Computed values

compound, case, method, "average lateral stress at the peak of the normal stress, tension taken as positive [GPa]", shear stress on the boundary plane at the highest normal stress [GPa]
substitutional manganese impurity at the Σ5 (310)[001] symmetric tilt grain boundary in face-centered cubic copper, "manganese at an areal density of one atom per 0.20 nm² of interface, tensile loading normal to the interface at 0 K, no transverse strain allowed, 40-site bicrystal with a minimum width of 3.6 Å and interfaces 12 Å apart", r²SCAN, 12.2, 0.0